DFT results

compound	symmetry	case	theory	remark	IP [eV]
wurtzite Si<sub>0.5</sub>Ge<sub>0.5</sub>(11-20) surface	P6<sub>3</sub>mc	7.9 Å film, hydrogen-capped	MS2	-	5.04
HfPtS<sub>4</sub>	P2/m	2D sheet, 2 layers	r²SCAN+rVV10	doubtful: the cells may differ in a second way, such as a distortion that only some of them made, so their differences needn't come from the stated change	6.40
LiSi2N3	Cmc21	(110) surface, 4.6 Å film	r2SCAN	-	5.40
indium(III) antimonide	-	(110) thin film, about 9 Å thick, with As for the outermost Sb	r2SCAN	-	4.92
ordered Sc<sub>0.5</sub>In<sub>0.5</sub>N(110) surface	P4/mmm	4.6 Å film	LDA	-	4.06
HfZrO4	Pmmn	(010) surface, 7.2 Å film	HSE06@PBE	-	7.17
Cd<sub>2</sub>HgS<sub>2</sub>Te(11-20) surface	P3m1	4.3 Å film	PBEsol	-	5.61
zinc tin nitride(11-20) surface	R3m	3.4 Å film	PBE	-	5.51
indium monosulfide	C2/m	2D sheet, 3 layers	PBEsol+D3(BJ)	-	5.82
4H-silicon carbide(10-10) surface	-	10.7 Å film, hydrogen-capped	PBEsol	-	4.99
NaLiAl2O4	C2/m	(010) surface, 7.1 Å film	PBE	-	5.23
zirconium dioxide	-	(001) thin film, about 8 Å thick, with Ge for the outermost Zr	PBE	-	7.00